Simulation summary

compound	symmetry	case	functional	remark	energy of the lowest plasmon for the best-conducting or the mean polarisation [eV]
trigonal BaY$_2$Te$_3$	P$\bar{3}$m1	-	r2SCAN, for the best-conducting or the mean polarisation	-	1.81
hexagonal SnTaSe$_2$	P6$_3$/mmc	-	r2SCAN, for the best-conducting or the mean polarisation	above a zero of ε1 at 2.40 eV that is too damped to count	19.23
cubic Na$_3$Li$_{29}$Cu$_{10}$Al$_{22}$	I$\bar{4}$3m	-	r2SCAN, for the best-conducting or the mean polarisation	-	2.10
cubic PbIn$_8$O$_8$	Fm$\bar{3}$m	-	r2SCAN, for the best-conducting or the mean polarisation	above a zero of ε1 at 0.67 eV that is too damped to count	11.60
cubic CuAu$_3$Ga$_4$Al$_4$	P$\bar{4}$3m	-	r2SCAN, for the best-conducting or the mean polarisation	above a zero of ε1 at 2.06 eV that is too damped to count	15.13
Sc7Ni2Ga	P42/nmc	wavelength: 633, thickness: 10	r2SCAN, for the best-conducting or the mean polarisation	-	13.77
tetragonal MgAl$_2$	P4/nmm	-	r2SCAN+rVV10, for the best-conducting or the mean polarisation	-	14.20
tetragonal Ca$_4$RuSi	P4/nmm	wavelength: 633, thickness: 10	PBEsol, for the best-conducting or the mean polarisation	above a zero of ε1 at 3.35 eV that is too damped to count	6.87
Li2Cu5Zn5	P3m1	-	r2SCAN, for the best-conducting or the mean polarisation	-	12.90
NaLi3Cu2Sn2	P-4m2	-	r2SCAN, for the best-conducting or the mean polarisation	-	2.12
rocksalt terbium monotelluride	-	-	r2SCAN+rVV10, for the best-conducting or the mean polarisation	above a zero of ε1 at 2.33 eV that is too damped to count	13.96
orthorhombic La$_2$Ge$_3$Te$_5$Se$_5$	Pmn2$_1$	wavelength: 633, thickness: 10	r2SCAN, for the best-conducting or the mean polarisation	above a zero of ε1 at 2.14 eV that is too damped to count	16.57
Sc8N7	Fm-3m	wavelength: 555, thickness: 200	PBEsol, for the best-conducting or the mean polarisation	above a zero of ε1 at 1.14 eV that is too damped to count	12.88
cubic Li$_{12}$MgZn$_{12}$In$_4$Ge$_{16}$	I$\bar{4}$3m	-	r2SCAN, for the best-conducting or the mean polarisation	-	2.32
rhombohedral Bi$_6$TaO$_{12}$	R$\bar{3}$	-	r2SCAN+rVV10, for the best-conducting or the mean polarisation	-	0.87
trigonal Pd$_3$CuZn$_5$	P$\bar{3}$1m	-	r2SCAN, for the best-conducting or the mean polarisation	above a zero of ε1 at 3.16 eV that is too damped to count	13.55
hexagonal Ba$_2$SrC$_6$F$_5$	P$\bar{6}$m2	-	r2SCAN, for the best-conducting or the mean polarisation	-	2.23
trigonal YSiS	P3m1	wavelength: 633, thickness: 10	r2SCAN, for the best-conducting or the mean polarisation	-	1.98
cubic Hg$_2$Tl$_3$	I$\bar{4}$3d	-	r2SCAN, for the best-conducting or the mean polarisation	above a zero of ε1 at 0.17 eV that is too damped to count	9.57
rhombohedral ZnSc$_8$Ti$_9$N$_{18}$	R3m	-	r2SCAN, for the best-conducting or the mean polarisation	-	1.82
tetragonal Ba$_2$TaO$_4$	I4/mmm	-	r2SCAN, for the best-conducting or the mean polarisation	-	1.94
monoclinic Sc$_2$Ti$_2$N$_3$	C2/m	-	r2SCAN, for the best-conducting or the mean polarisation	above a zero of ε1 at 1.63 eV that is too damped to count	13.57
GaBi	P4/nmm	-	r2SCAN+rVV10, for the best-conducting or the mean polarisation	-	13.70
PrAu3In2	P63/mmc	wavelength: 633, thickness: 10	PBEsol, for the best-conducting or the mean polarisation	above a zero of ε1 at 0.62 eV that is too damped to count	11.23
rhombohedral ZnSc$_8$Hf$_6$N$_{15}$	R$\bar{3}$m	-	r2SCAN, for the best-conducting or the mean polarisation	-	2.06
rhombohedral Sr$_3$Si$_4$As	R$\bar{3}$m	-	r2SCAN+rVV10, for the best-conducting or the mean polarisation	above a zero of ε1 at 0.81 eV that is too damped to count	13.74
rhombohedral Mg$_3$Zr$_{12}$N$_{16}$	R$\bar{3}$m	-	r2SCAN, for the best-conducting or the mean polarisation	-	1.92
hexagonal Li$_2$Hg	P6$_2$22	-	r2SCAN, for the best-conducting or the mean polarisation	-	7.08
tetragonal Mg$_5$PdSi	P4/mmm	-	r2SCAN, for the best-conducting or the mean polarisation	above a zero of ε1 at 1.57 eV that is too damped to count	13.28
tetragonal CrO$_2$ (chromium dioxide)	I4/m	-	r2SCAN, for the best-conducting or the mean polarisation	above a zero of ε1 at 0.50 eV that is too damped to count	1.80
CaLu3CO3	Pmmm	-	r2SCAN, for the best-conducting or the mean polarisation	-	1.91
Na5Mg3SbN	P4mm	wavelength: 800, thickness: 10	r2SCAN, for the best-conducting or the mean polarisation	above a zero of ε1 at 2.10 eV that is too damped to count	10.09